Calculated properties

With SevenNet-0 (machine-learned potential), we obtain for Zr$_4$CN$_3$ in Pm$\bar{3}$m an energy of mixing from ZrN and ZrC in the Fm-3m structure of -38.67 meV/atom.
With rev-vdW-DF2, we obtain for Zr3C2N in Immm (remark: doubtful: it includes the strain energy of another functional's geometry) an energy of mixing from ZrN and ZrC in the Fm-3m structure of -47.77 meV/atom.
Calculations on Zr$_2$CN in P4/mmm with PET-OMat-S (machine-learned potential) yield an energy of mixing from ZrN and ZrC in the Fm-3m structure of -50.65 meV/atom.
Calculations on Zr$_4$C$_3$N in Pm$\bar{3}$m with rVV10 (remark: doubtful: it includes the strain energy of another functional's geometry) yield an energy of mixing from ZrN and ZrC in the Fm-3m structure of -40.49 meV/atom.